{"compound": "Y2ScInN4", "space_group": "R3m", "system": "at 4 GPa", "method": "PBEsol", "electron effective mass [electron masses]": 0.36}
{"compound": "MgZn5O6 (magnesium zinc oxide)", "space_group": "P3m1", "system": "-1% biaxial strain in the (0001) plane", "method": "PBE", "electron effective mass [electron masses]": 0.20}
{"compound": "Sc2InAlO6 (scandium indium aluminum oxide)", "space_group": "R3", "system": "-2% biaxial strain in the (0001) plane", "method": "r²SCAN", "electron effective mass [electron masses]": 0.56}
{"compound": "InGa2Al2As5 (indium gallium aluminum arsenide)", "space_group": "I-4m2", "system": "+3% biaxial strain in the (001) plane", "method": "PBEsol", "remark": "doubtful: the gap is so narrow that the bands may be inverted", "electron effective mass [electron masses]": 0.03}
{"compound": "BaPbSn2O6", "space_group": "Pmm2", "system": "-1% biaxial strain in the (100) plane", "method": "PBE", "electron effective mass [electron masses]": 0.22}
{"compound": "Bi3SbTe6", "space_group": "R3m", "system": "-1.6% biaxial strain in the (0001) plane", "method": "PBE+D3", "remark": "doubtful: the gap is so narrow that the bands may be inverted", "electron effective mass [electron masses]": 0.09}
{"compound": "CsNbO3 (cesium niobium oxide)", "space_group": "R3m", "method": "PBE", "electron effective mass [electron masses]": 1.66}
{"compound": "TeSe2", "space_group": "P43212", "system": "-1% biaxial strain in the (110) plane", "method": "PBE", "electron effective mass [electron masses]": 0.22}
{"compound": "FeOCl-type BrNZr", "method": "rVV10", "remark": "doubtful", "electron effective mass [electron masses]": 0.50}
{"compound": "MgYLuO4 (magnesium yttrium lutetium oxide)", "space_group": "I4mm", "method": "PBEsol", "electron effective mass [electron masses]": 0.51}
{"compound": "Sr2TiHfO6 (strontium titanium hafnium oxide)", "space_group": "I4/m", "method": "vdW-DF2", "remark": "doubtful", "electron effective mass [electron masses]": 0.80}
{"compound": "Ba2AlTaO6 (barium aluminum tantalum oxide)", "space_group": "P4/mmm", "system": "+1.8% shear strain between [100] and [001]", "method": "PBEsol", "electron effective mass [electron masses]": 0.40}
{"compound": "SiGe", "space_group": "Cm", "system": "-0.8% uniaxial strain along [010]", "method": "GFN1-xTB (tight binding)", "remark": "doubtful: the gap is so narrow that the bands may be inverted", "electron effective mass [electron masses]": 0.33}
{"compound": "CO3Tl2", "space_group": "C2/m", "system": "+4.5% biaxial strain in the (010) plane", "method": "r²SCAN", "electron effective mass [electron masses]": 0.84}
{"compound": "ScAlO3", "space_group": "R32", "system": "+1.2% uniaxial strain along [0001]", "method": "PBE", "electron effective mass [electron masses]": 1.81}
{"compound": "wurtzite BP", "space_group": "P6_3mc", "system": "-0.5% biaxial strain in the (0001) plane", "method": "r²SCAN", "electron effective mass [electron masses]": 0.34, "experiment": "unstrained BP (zincblende, F-43m): electron mass = 0.67 m_e (300 K)"}
{"compound": "Sb4S3Se3", "space_group": "P21/m", "system": "+1% biaxial strain in the (001) plane, other dimensions held", "method": "r²SCAN+D3(BJ)", "electron effective mass [electron masses]": 0.35}
{"compound": "InGaAlP3 (indium gallium aluminum phosphide)", "space_group": "P3m1", "system": "+3.6% shear strain between [1-100] and [0001]", "method": "PW91", "electron effective mass [electron masses]": 0.10}
{"compound": "CsSrCl3 (cesium strontium chloride)", "space_group": "P1", "method": "LDA", "electron effective mass [electron masses]": 0.41}
{"compound": "As2O3", "space_group": "P-3m1", "method": "r²SCAN", "electron effective mass [electron masses]": 0.32}
{"compound": "rock-salt RbI", "space_group": "Fm-3m", "method": "RPBE", "remark": "doubtful: the differences between the cells may be largely numerical noise or rounding", "electron effective mass [electron masses]": 0.36, "experiment": "electron mass = 0.72 m_e (polaron mass, cyclotron resonance)"}
{"compound": "GaAl6N7", "space_group": "R3m", "method": "LDA", "electron effective mass [electron masses]": 0.37}
{"compound": "GaAl3O6 (gallium aluminum oxide)", "space_group": "R3", "system": "-2% uniaxial strain along [11-20]", "method": "PBEsol", "electron effective mass [electron masses]": 0.38}
{"compound": "GeS", "system": "ultrathin sheet", "method": "GLLB-SC", "electron effective mass [electron masses]": 0.19}